Ba₃NSe [C2/c] was studied in r2SCAN+rVV10, where its plasma energy equals 0.20 eV, its rms Fermi velocity ⟨v_F²⟩^(1/2) equals 1.54 ×10⁵ m/s, its ħω_p,min equals 0.12 eV and its largest principal value of ω_p equals 0.27 eV. Rb₃Ag₂PdBr₉ [P3̄m1] was studied in r2SCAN+rVV10, where its plasma energy equals 1.82 eV, its rms Fermi velocity ⟨v_F²⟩^(1/2) equals 3.95 ×10⁵ m/s, its ρλ equals 60.4 ×10⁻¹⁶ Ω m², its ħω_p,min equals 1.80 eV, its largest principal value of ω_p equals 1.87 eV and its resistivity–mean free path product along the best axis equals 56.4 ×10⁻¹⁶ Ω m².